Calculations on the gas-phase dissociative ionization e⁻ + WF4(OH) → WF3(OH) + F⁺ + 2 e⁻ with B2GP-PLYP-D3(BJ)//ωB97X-D3(BJ) (remark: not checked against measurements) yield a thermochemical threshold energy at 0 K of 22.20 eV.